Computed values

compound & case & functional & remark & energy of the molecule beside the bond before it reacts (relative to the free gas and the empty glass) [eV] \\
\hline
hydrogenated a-SiC containing 42 atom % H (Si$_{40}$C$_{44}$H$_{60}$ supercell) & reaction Si-H + HF → Si-F + H2 of one molecule with one Si-H bond, attack at Si bearing 1 H and 3 C, leaving H attached to 1 Si, at one 1.5 Å bond selected for a low-energy product & r²SCAN+rVV10 & not checked against measurements; the glass is a bond-switching model & -0.45 \\
amorphous SrTiO3 & reaction Ti-O + H2O → Ti-OH + H-O of one molecule with one Ti-O bond, at one 1.78 Å bond picked as typical, with the attacked Ti bonded to 4 O, and the leaving O to 1 Ti and 3 Sr at angles of 99°, 108° and 133° to the bond & r²SCAN on r²SCAN+rVV10 geometries & not checked against measurements; a learned potential made the glass; other bonds change too; the search is unsure in glasses with a metal & -0.49 \\
Si$_{36}$N$_{22}$C$_{28}$H$_{54}$ model of a-SiCN:H at 39 at% H & reaction Si-C + H2O → Si-OH + H-C of one molecule with one Si-C bond, for cleavage of one typical 1.85 Å bond between the Si under attack (bound to 1 H, 1 N, 2 C) and the departing C (bound to 1 H, 3 Si, at 106°, 110° and 116° to that bond) & PBE0-D3(BJ) on r²SCAN+rVV10 geometries & not checked against measurements; the glass is a bond-switching model & -0.64 \\
a-SiOCN containing 11 at.% H (Si$_{40}$O$_{40}$N$_{18}$C$_{10}$H$_{14}$ cell) & reaction Si-O + H2O → Si-OH + H-O of one molecule with one Si-O bond, at one 1.67 Å bond selected for a low product energy, attacked Si coordinated by 3 O and 1 C, leaving O by 2 Si, Si–O–Si angle 172° & r²SCAN+rVV10 & not checked against measurements; the glass is a bond-switching model & -0.61 \\
BPSG dielectric containing three boron and two phosphorus atoms per 14 silicon atoms (represented by Si$_{28}$B$_{6}$P$_{4}$O$_{75}$) & reaction P=O + H2O → P(OH)-OH of one molecule with one P=O bond, at one 1.45 Å P=O bond of the attacked PO4 unit, selected for low transition-state energy, the doubly bonded O bound to 1 P & PBE0-D3(BJ) on r²SCAN+rVV10 geometries & not checked against measurements; the glass is a bond-switching model; other bonds change too & 0.05 \\
organosilicate glass (SiCOH) with two methyl groups to three Si (modelled as Si27C18O45H54) & reaction Si-CH3 + NH3 → Si-NH2 + CH4 of one molecule with one Si-CH3 bond, at one 1.83 Å bond picked for a low product, with the attacked Si bonded to 3 O and 1 C, and the leaving C to 3 H and 1 Si at angles of 110°, 111° and 113° to the bond & r²SCAN+rVV10 & not checked against measurements; the glass is a bond-switching model & -0.27 \\
amorphous ZrO2 & reaction Zr-O + H2 → Zr-H + H-O of one molecule with one Zr-O bond, at one 2.01 Å bond picked for a low transition state, with the attacked Zr bonded to 7 O, and the leaving O to 2 Zr at an angle of 150° to the bond & PBE0-D3(BJ) on r²SCAN+rVV10 geometries & not checked against measurements; a learned potential made the glass; the search is unsure in glasses with a metal & 0.23 \\
Si$_{44}$N$_{62}$H$_{26}$ model of a-SiN:H with 20% hydrogen content & reaction Si-H + HBr → Si-Br + H2 of one molecule with one Si-H bond, one site selected as typical, initial bond length 1.48 Å, attacked Si linked to 1 H and 3 N, leaving-group H to 1 Si & rev-vdW-DF2 on r²SCAN+rVV10 geometries & not checked against measurements; the glass is a bond-switching model & 0.44 \\
fluorosilicate glass (SiOF) with 7% F (modelled as Si36F8O68) & reaction Si-F + HCl → Si-Cl + HF of one molecule with one Si-F bond, at one 1.58 Å bond picked as typical, with the attacked Si bonded to F at 1.58, O at 1.60, O at 1.60 and O at 1.63 Å, and the leaving F to 1 Si & PBE0-D3(BJ) on r²SCAN+rVV10 geometries & not checked against measurements; the glass is a bond-switching model & -0.20 \\
TiO$_{2}$ with an amorphous structure & reaction Ti-O + H2 → Ti-H + H-O of one molecule with one Ti-O bond, one typical bond, r = 1.92 Å, θ(Ti–O–Ti) = 97°/155° to it, nearest neighbors of attacked Ti: 6 O, of leaving O: 3 Ti & r²SCAN on r²SCAN+rVV10 geometries & not checked against measurements; a learned potential made the glass; other bonds change too; the search is unsure in glasses with a metal & 0.81 \\
borosilicate glass with a 4:15 molar ratio of boron to silicon (model composition Si$_{30}$B$_{8}$O$_{72}$) & reaction B-O + H2O → B-OH + H-O of one molecule with one B-O bond, for cleavage of an individual 1.36 Å B–O bond chosen for a low-lying transition state, target B bearing 3 O, departing O shared by 1 B and 1 Si, bridging angle 141° & r²SCAN+rVV10 & not checked against measurements; the glass is a bond-switching model & -0.58 \\
silicon-rich amorphous SiN:H containing 13 at.% hydrogen (modeled as Si$_{52}$N$_{56}$H$_{16}$) & reaction Si-H + H2O → Si-OH + H2 of one molecule with one Si-H bond, at one 1.48 Å bond picked as typical, with the attacked Si bonded to 1 H, 2 N and 1 Si, and the leaving H to 1 Si & r²SCAN+rVV10 & not checked against measurements; the glass is a bond-switching model & -0.16 \\
hydrogenated amorphous silicon, with 10% H (modelled as H12Si108) & reaction Si-H + HF → Si-F + H2 of one molecule with one Si-H bond, at one 1.49 Å bond picked as typical, with the attacked Si bonded to 2 H and 2 Si, and the leaving H to 1 Si & rev-vdW-DF2 on r²SCAN+rVV10 geometries & not checked against measurements; a learned potential made the glass; some cells of the glass have a lower form & 0.33 \\
a-SiBCN containing 8 at.% H (Si$_{28}$B$_{24}$N$_{54}$C$_{8}$H$_{10}$ cell) & reaction Si-N + H2O → Si-OH + H-N of one molecule with one Si-N bond, for one 1.86 Å bond between the attacked Si (bound to 3 N, 1 C) and the leaving N (bound to 3 Si, at 107° and 119° to the bond), selected for a low-energy transition state & r²SCAN+rVV10 & not checked against measurements; the glass is a bond-switching model; this glass's gap and easiest reactions may be those of defects & -0.88 \\
amorphous Al2O3 & reaction Al-O + CH3OH → Al-OCH3 + H-O of one molecule with one Al-O bond, at one 1.91 Å bond picked as typical, with the attacked Al bonded to 5 O, and the leaving O to 4 Al at angles of 91°, 92° and 156° to the bond & r²SCAN+rVV10 & not checked against measurements; a learned potential made the glass; other bonds change too; the search is unsure in glasses with a metal; includes a lasting rearrangement of the glass & 2.68 \\
amorphous ZrSiO4 & reaction Si-O + H2O → Si-OH + H-O of one molecule with one Si-O bond, at one 1.62 Å bond picked for a low product, with the attacked Si bonded to 4 O, and the leaving O to 1 Si and 2 Zr at angles of 90° and 171° to the bond & r²SCAN on r²SCAN+rVV10 geometries & not checked against measurements; a learned potential made the glass; other bonds change too; the search is unsure in glasses with a metal & -0.52 \\
P2O5-SiO2 glass with an atomic ratio Si:P of 8:1 (model composition Si$_{32}$P$_{4}$O$_{74}$) & reaction P=O + H2O → P(OH)-OH of one molecule with one P=O bond, at one typical double bond, 1.45 Å long, between O bonded to 1 P in all and the attacked P, whose O ligands lie at 1.45, 1.55, 1.55 and 1.59 Å & r²SCAN+rVV10 & not checked against measurements; the glass is a bond-switching model & -0.60 \\
non-crystalline SiO$_{2}$ of normal mass density from a bond-switching simulation & reaction Si-O + HF → Si-F + H-O of one molecule with one Si-O bond, representative scissile bond of 1.62 Å, attacked Si center 4-fold coordinated by O, departing O 2-fold by Si with a bond angle of 157° & r²SCAN on r²SCAN+rVV10 geometries & not checked against measurements; the glass is a bond-switching model & -0.21 \\
low-k organosilicate glass (SiCOH) with a 1:3 CH3:Si ratio (Si$_{30}$C$_{10}$O$_{55}$H$_{30}$ supercell) & reaction Si-O + HCl → Si-Cl + H-O of one molecule with one Si-O bond, local geometry of one site selected for a low transition state: Si–O 1.62 Å, Si–O–Si 122°, 4 O nearest neighbours at the attacked Si, 2 Si at the leaving O & r²SCAN on r²SCAN+rVV10 geometries & not checked against measurements; the glass is a bond-switching model & -0.22 \\
amorphous Hf2Si2O5N2 & reaction Si-N + HF → Si-F + H-N of one molecule with one Si-N bond, at one 1.7 Å bond picked as typical, with the attacked Si bonded to 2 O and 2 N, and the leaving N to 3 Si at angles of 122° and 123° to the bond & r²SCAN on r²SCAN+rVV10 geometries & not checked against measurements; a learned potential made the glass; other bonds change too; the search is unsure in glasses with a metal & -0.71 \\
Si$_{46}$N$_{32}$C$_{26}$H$_{28}$ model of a-SiCN:H at 21 at% H & reaction Si-C + H2O → Si-OH + H-C of one molecule with one Si-C bond, for cleavage of one typical 2.08 Å bond between the Si under attack (bound to 1 H, 1 N, 2 C) and the departing C (bound to 1 H, 3 Si, at 93°, 120° and 138° to that bond) & PBE0-D3(BJ) on r²SCAN+rVV10 geometries & not checked against measurements; the glass is a bond-switching model; this glass's gap and easiest reactions may be those of defects & 0.15 \\
Si$_{2}$N$_{2}$O with an amorphous structure & reaction Si-N + H2 → Si-H + H-N of one molecule with one Si-N bond, local geometry of one site picked for low-energy transition and final states: 1.88 Å bond from the attacked Si (4 N ligands) to the leaving N (bound to 3 Si, angles to the bond 89° and 156°) & PBE0-D3(BJ) on r²SCAN+rVV10 geometries & not checked against measurements; a learned potential made the glass & 0.43 \\